Computed values

WSSe (space group Pmma, orthorhombic), isolated sheet, thickness of 2 layers / GGA-PBEsol / ionization potential 5.15 eV
LiZrCu$_{2}$Au$_{2}$ (space group Imm2, orthorhombic) / r²SCAN (remark: doubtful: the cell and its end members may not have kept one structure) / energy of mixing from LiZrCu4 and LiZrAu4 in the F-43m structure -82.55 meV/atom
Sc$_{6}$Te$_{2}$Se (space group C2/m, monoclinic), neutral native selenium interstitial (Se$_{i}$), 27-atom simulation cell / HSE / density of states within about 0.4 eV of the Fermi level 0.527 states/eV per atom
Rh$_{3}$Sn (space group I4/mmm, tetragonal), cadmium-for-tin substitution (CdSn), 1 of 8 replaced / PET-OMat-S (machine-learned potential) / substitution energy 1.12 eV
MnAl$_{5}$ (space group P2$_{1}$/m, monoclinic), neutral native aluminum interstitial (Al$_{i}$), Al-rich environment, 36 atoms per supercell / GGA-PBEsol (remark: doubtful: the cells may be in different spin or electronic states, so their differences needn't come from the stated change) / formation energy 1.26 eV
La$_{5}$GdPtMg$_{2}$ (space group Amm2, orthorhombic) / GGA-PBEsol / density of states within about 0.4 eV of the Fermi level 1.519 states/eV per atom / spin polarisation near the Fermi level -21.60 % / largest spin moment on one atom 6.958 μB
Y$_{2}$CoZn (space group Fm-3m, cubic), copper-for-cobalt substitution (CuCo), 1 of 8 replaced / GGA-PBEsol / substitution energy -0.40 eV
BaCaCdAs$_{2}$ (010) (space group Cmc2$_{1}$, orthorhombic), 8.8 Å thin film / HISS / ionization potential 2.80 eV
ordered Hf$_{0.5}$Ti$_{0.5}$C (space group Pmmn, orthorhombic) / r2SCAN+rVV10 / density of states within about 0.2 eV of the Fermi level 0.127 states/eV per atom
MoRu$_{4}$Ni$_{3}$ (space group Pmm2, orthorhombic) / vdW-DF2 / volume 14.1 Å³/atom
YRuSn$_{3}$ (100) (space group I4mm, tetragonal), 7.0 Å thin film / r²SCAN (remark: doubtful: the cell's symmetry or starting geometry may have kept it from a lower structure) / distance between the film's outermost nuclei 5.148 Å / shortest distance between two atoms 2.505 Å
ScCo$_{4}$Al$_{8}$ (space group I4/mmm, tetragonal), neutral vacancy on the aluminum sublattice (VAl) (next to 5 Al, 4 Co and 1 Sc), 26-atom simulation cell / HSE / density of states within about 0.4 eV of the Fermi level 0.386 states/eV per atom